Computed values

PBEsol predicts that ZrTiN₂ (zirconium titanium nitride) (R3̄m, no. 166) has a DOS within ~0.2 eV of EF of 0.386 states/eV per atom, a mean Fermi speed of 6.836 10⁵ m/s, a polarization-averaged intraband plasma energy of 7.505 eV, a basal-plane Drude plasma energy ħω_p of 7.387 eV, a c-axis unscreened plasma energy of 7.735 eV and a bulk resistivity × MFP, directional mean of 7.013 10⁻¹⁶ Ω m². mBEEF predicts that Ga₂NAs (R3m, no. 160) (under an applied pressure of 6 GPa) has a DOS within ~0.2 eV of EF of 0.106 states/eV per atom. r2SCAN predicts that Y₃SnC (yttrium tin carbide) (Pm3̄m, no. 221) (in the Y₃PbC lattice) has a DOS within ~0.2 eV of EF of 0.422 states/eV per atom. PBEsol predicts that Mg₃Ir₂RhSi₃ (magnesium iridium rhodium silicide) (P6̄2m, no. 189) has a DOS within ~0.2 eV of EF of 0.449 states/eV per atom, a Voigt–Reuss–Hill shear modulus of 63.77 GPa, a modulus of elasticity (Hill average) of 167.6 GPa, a single-crystal elastic constant C11 of 268.1 GPa, a single-crystal elastic constant C12 of 138.7 GPa and a single-crystal elastic constant C13 of 115.9 GPa. HSE06 gives TiNbTa₄ intermetallic (F4̄3m, no. 216) a DOS within ~0.2 eV of EF of 1.439 states/eV per atom. rVV10 gives ScGe₂SbSe₅ (P3m1, no. 156) a DOS within ~0.2 eV of EF of 0.206 states/eV per atom, a Voigt–Reuss–Hill shear modulus of 17.74 GPa, a modulus of elasticity (Hill average) of 45.30 GPa, a single-crystal elastic constant C11 of 71.76 GPa, a single-crystal elastic constant C12 of 26.35 GPa and a single-crystal elastic constant C13 of 21.85 GPa. PBEsol gives BaSrAs₂ (barium strontium arsenide) (P6̄m2, no. 187) (in the BaCaAs₂ lattice) a DOS within ~0.2 eV of EF of 0.101 states/eV per atom. PBEsol predicts that Lu₂Ru₃Pt intermetallic (R3̄m, no. 166) (in the La₂Ru₃Pt lattice) has a DOS within ~0.2 eV of EF of 0.858 states/eV per atom. HSE12 predicts that TaCoNiCu intermetallic (Pmmm, no. 47) (remark: doubtful: a missing or small moment may come from starting with too little spin, or none) has a DOS within ~0.2 eV of EF of 0.501 states/eV per atom and a mean Fermi speed of 4.002 10⁵ m/s. r2SCAN+rVV10 gives TiSnTe4 (P3m1) (on the lattice of ZrSnTe4) a DOS within ~0.2 eV of EF of 0.433 states/eV per atom. optPBE-vdW gives MoAs₂ (molybdenum arsenide) (C2/m, no. 12) (under an applied pressure of 5 GPa) a DOS within ~0.2 eV of EF of 0.372 states/eV per atom. PBEsol predicts that SrMg₂InAl intermetallic (I4mm, no. 107) has a DOS within ~0.2 eV of EF of 0.551 states/eV per atom, a Voigt–Reuss–Hill shear modulus of 11.42 GPa, a modulus of elasticity (Hill average) of 31.28 GPa, a single-crystal elastic constant C11 of 41.99 GPa, a single-crystal elastic constant C12 of 40.93 GPa and a single-crystal elastic constant C13 of 33.00 GPa. PBEsol gives Hf₄ZnC₂P (P6̄m2, no. 187) a DOS within ~0.2 eV of EF of 0.527 states/eV per atom, a Voigt–Reuss–Hill shear modulus of 80.81 GPa, a modulus of elasticity (Hill average) of 205.6 GPa, a single-crystal elastic constant C11 of 284.7 GPa, a single-crystal elastic constant C12 of 91.19 GPa and a single-crystal elastic constant C13 of 92.26 GPa. SCAN gives LaInSi₂ (lanthanum indium silicide) (P3̄m1, no. 164) a DOS within ~0.2 eV of EF of 0.274 states/eV per atom. r2SCAN gives V₂Ir₃Al intermetallic (P4/mmm, no. 123) a DOS within ~0.2 eV of EF of 0.744 states/eV per atom, a polarization-averaged intraband plasma energy of 5.710 eV, a basal-plane Drude plasma energy ħω_p of 6.043 eV, a c-axis unscreened plasma energy of 4.976 eV, a bulk resistivity × MFP, directional mean of 8.114 10⁻¹⁶ Ω m² and a ρ0λ within the basal plane of 6.839 10⁻¹⁶ Ω m². HSE06 gives InSn intermetallic (P4/mmm, no. 123) a DOS within ~0.2 eV of EF of 0.439 states/eV per atom and a mean Fermi speed of 12.17 10⁵ m/s. PBEsol predicts that Ta₄Cr₃ intermetallic (P6/mmm, no. 191) (uniaxial [0001] strain of +3.6%) has a DOS within ~0.2 eV of EF of 0.818 states/eV per atom, an energy relative to the unstrained structure of 19.13 meV atom⁻¹ and a uniaxial stress (+ tensile, − compressive) of 11.02 GPa. r2SCAN gives LaPd2Si (R-3m) a DOS within ~0.2 eV of EF of 0.478 states/eV per atom and a mean Fermi speed of 6.109 10⁵ m/s. r2SCAN+rVV10 predicts that HfTiNi₆ intermetallic (Cmmm, no. 65) has a DOS within ~0.2 eV of EF of 0.696 states/eV per atom. r2SCAN predicts that HfZrCO (P4/mmm) (on the lattice of HfZrCN) has a DOS within ~0.2 eV of EF of 0.347 states/eV per atom and a mean Fermi speed of 7.748 10⁵ m/s. rMS-RPBEl gives Mg2Y3Sc (P4/mmm) a DOS within ~0.2 eV of EF of 1.412 states/eV per atom. r2SCAN predicts that Co₄PtNi intermetallic (P6/mmm, no. 191) (under an applied pressure of 9 GPa) has a DOS within ~0.2 eV of EF of 0.744 states/eV per atom, a spin polarisation near the Fermi level of -65.86 % and a max. atomic spin moment ms of 2.063 μB. r2SCAN+rVV10+SOC predicts that Rh₇Ga intermetallic (Fm3̄m, no. 225) (uniaxial [001] strain of +0.8%) has a DOS within ~0.2 eV of EF of 0.988 states/eV per atom, an energy relative to the unstrained structure of 0.755 meV atom⁻¹ and a uniaxial stress (+ tensile, − compressive) of 2.151 GPa. r2SCAN predicts that YAgAs (yttrium silver arsenide) (P6₃/mmc, no. 194) has a DOS within ~0.2 eV of EF of 0.568 states/eV per atom, a polarization-averaged intraband plasma energy of 3.682 eV, a basal-plane Drude plasma energy ħω_p of 3.382 eV, a c-axis unscreened plasma energy of 4.218 eV, a bulk resistivity × MFP, directional mean of 16.59 10⁻¹⁶ Ω m² and a ρ0λ within the basal plane of 21.78 10⁻¹⁶ Ω m². LDA predicts that WRu₅ intermetallic (P6̄2m, no. 189) has a DOS within ~0.2 eV of EF of 0.727 states/eV per atom. HSE03 gives Ti4ZnInC2 (P-6m2) a DOS within ~0.2 eV of EF of 0.437 states/eV per atom. WC gives GaSc₂Au intermetallic (Fm3̄m, no. 225) a DOS within ~0.2 eV of EF of 0.871 states/eV per atom. r2SCAN+SOC predicts that Y₂CoRu₃P₄ (yttrium cobalt ruthenium phosphide) (C222, no. 21) (-1% biaxial strain parallel to (001)) has a DOS within ~0.2 eV of EF of 0.455 states/eV per atom. r2SCAN gives VMnGa intermetallic (I4mm, no. 107) (uniaxial [001] strain of -1.5%) a DOS within ~0.2 eV of EF of 0.967 states/eV per atom, a mean Fermi speed of 2.373 10⁵ m/s, an energy relative to the unstrained structure of 1.767 meV atom⁻¹ and a uniaxial stress (+ tensile, − compressive) of -3.010 GPa. SCAN predicts that white tin (Sn) has a DOS within ~0.2 eV of EF of 0.452 states/eV per atom and a mean Fermi speed of 13.33 10⁵ m/s. optB88-vdW predicts that Hf₃Te₅Se (R3, no. 146) has a DOS within ~0.2 eV of EF of 0.158 states/eV per atom, a Voigt–Reuss–Hill shear modulus of 19.12 GPa, a modulus of elasticity (Hill average) of 46.94 GPa, a single-crystal elastic constant C11 of 88.18 GPa, a single-crystal elastic constant C12 of 18.39 GPa and a single-crystal elastic constant C13 of 10.44 GPa. PBEsol gives NiCu intermetallic (Pm3̄m, no. 221) a DOS within ~0.2 eV of EF of 1.753 states/eV per atom, a mean Fermi speed of 1.787 10⁵ m/s, a spin polarisation near the Fermi level of -29.77 % and a max. atomic spin moment ms of 0.126 μB.